- gas-phase dissociation Rh(Me-amd)(C2H4)⁺ → Rh(C2H4) + Me-amd⁺ (rearranged), Me-amd: N,N'-dimethylacetamidinato: ωB97M-V//ωB97X-D3(BJ) (remark: not checked against measurements) D(0 K) 4.75 eV
- beta-Si₃N₄ (space group P6₃/m), Bi_{Si} defect: r2SCAN number of unpaired electrons per defect of charge +1 0.0, number of unpaired electrons per defect of charge 0 1, number of unpaired electrons per defect of charge -1 0.0, number of unpaired electrons per defect of charge -2 1, number of unpaired electrons per defect of charge -3 0.0, local magnetic moment on the Bi atom in charge state 0, within its PAW sphere 0.00 μB
- N dopant at the O site of amorphous In-Ga-O with cation ratio In:Ga = 1:1, O site, d(O–Ga) = 1.89, 1.92, 2.20 Å and d(O–In) = 2.16 Å in the defect-free cell: r2SCAN (remark: a learned potential made the glass; not checked against measurements, and a related check on crystals missed; the RPA puts such levels lower in energy; one site in one model; includes a lasting rearrangement of the glass) (-1/+1) CTL below the CBM 0.75 eV
- Mo((CH3)3CN)2(N(CH3)2)(NH3) adsorbed on Mo/N-terminated β-Mo2N(001): rev-vdW-DF2 (remark: the program warned about an electronic state; some starts fell apart, so it may be short-lived) total net Bader charge summed over the adsorbate atoms -0.95 e, ΔΦ_ads at an area of 1.62 nm² per adsorbate -1.09 eV, top harmonic vibrational frequency of the adsorbed species 3349 cm^-1
- p(2×1)-O/Mo(110) (0.5 ML, threefold hollow), surface Mo atom (bonded to 2 O and 10 Mo, and to S of the adsorbate; 1.1 Å below the adsorbate-free surface's top heavy atom) beside reacted EtSH (split into C2H5S (on Mo) and H (on Mo)), surface concentration Γ = 0.89 nm⁻²: PBEsol ΔSCF on r2SCAN+rVV10 geometries (remark: its lab check passed, but had no case like this; other products may be lower) Fermi-referenced Mo 3d5/2 XPS binding energy calibrated to a single measured peak 228.28 eV, Mo 3d5/2 core-level shift with respect to the substrate line 0.38 eV
- (2×1) reconstruction of clean Si(001), band of the wag of SbH2 bonded to Si (one mode per cell) at the reacting site after the step SbH3(g) → SbH2* + H* (at the two atoms of one dimer (bare Si and bare Si)), cell area 2.4 nm²: r2SCAN+rVV10 (remark: the product may have lower forms) band position (harmonic approximation) 512 cm^-1, harmonic frequency with H replaced by D 401 cm^-1
- the gas-phase reaction SnCl2 + HF → SnFCl + HCl: transition-state theory on r2SCAN-D4//PBE0-D3(BJ) (remark: not checked against measurements; the saddle lies below the separated products; the reactants first form a complex; the barrier from the reactants' complex may be much higher) log10 of the rate per molecule in s⁻¹ at a co-reactant partial pressure of 100 Pa and 200 °C 5.2, log10 of the rate per molecule in s⁻¹ at a co-reactant partial pressure of 100 Pa and 300 °C 4.8, log10 of the rate per molecule in s⁻¹ at a co-reactant partial pressure of 100 Pa and 400 °C 4.6
- amorphous In-Ga-Zn oxide (In:Ga:Zn = 4:1:1), In atom (with a share of the trapped electrons; neighbours O at 2.12, 2.14, 2.20 and 2.63 Å; nearest metal In at 2.69 Å; 2.9 Å from the defect) at interstitial H (charge -1; as a hydroxyl; nearest metals In at 2.4 Å, In at 2.4 Å, In at 2.5 Å, In at 2.9 Å and Ga at 3.0 Å): r2SCAN (remark: such values missed their lab check, which had only other elements; a learned potential made the glass; metals trap two of the electrons, and in HSE06 such forms are almost never as stable as charge +1; includes a lasting rearrangement of the glass) quadrupole coupling constant C_Q of ¹¹⁵In -330 MHz, asymmetry parameter of the nuclear quadrupole interaction 0.71
- amorphous SiO₂ film surface with an areal OH density of 4.1/nm², (cyclopentadienyl)tris(dimethylamido)hafnium adsorbed on a full inhibitor layer of methanesulfonic acid (bound by MeSO3H + OH* → CH3SO3* + H2O; 3.4 per nm²), 1.45 nm² supercell: optB88-vdW//r2SCAN+rVV10 (remark: not checked against measurements; one patch of a glass that a learned potential made; the slab has a lower form) E_ads of the molecule (negative = bound) -0.99 eV
- HfO₂:Co (Pca2₁, 3.12% cation-site substitution, 1.56% of O sites vacant for charge balance), stress-free, one Hf₃₁CoO₆₃ SQS, monodomain, 1 = long axis, 3 = polarization direction with fluorite as the nonpolar reference: r2SCAN+rVV10 (remark: not checked against measurements) elastic constant C11 392 GPa, elastic constant C22 401 GPa, elastic constant C33 400 GPa, elastic constant C23 131 GPa, elastic constant C13 118 GPa, elastic constant C12 150 GPa
- GaSb (space group F-43m), slip by 1/2[1-10] on (111), in the shuffle set, under 3% compressive strain along the plane's normal, counting the work against that constant stress: PBEsol on r2SCAN geometries (remark: not checked against measurements) unstable stacking fault energy γ_usf with in-plane relaxation also allowed 746 mJ/m²
- the coincidence interface of Si-terminated CoSi2(111) with Ta-terminated WC-type TaN(0001), matched at 7:12 surface cells, rotated by 10.9°, TaN strained by -2.2% and -2.2%: PBEsol (remark: the same calculation in r2SCAN missed its lab check; an idealized interface) work of adhesion, W_ad 4.01 J m⁻²